How well do first-principles methods describe O3-KCrS2?

### Lattice constant c
| source | value | notes |
|---|---|---|
| expt. | 21.2 Å | F5_1 type |
| expt. | 21.15 Å | F5_1 |
| GGA-PBE | 21.25 Å | calculated |
| GGA-PBEsol | 20.85 Å | calculated |
| r2SCAN meta-GGA | 21.25 Å | calculated |